First-principles data

When unstrained Cu2ZnGeS4 (stannite, I-42m) is measured, the band gap is 2.25 eV (300 K, direct). When stannite-type Cu2ZnGeS4 (uniaxially strained by +1% along [001]) is calculated with rSCAN, the calculated minimum direct band gap is 0.839 eV.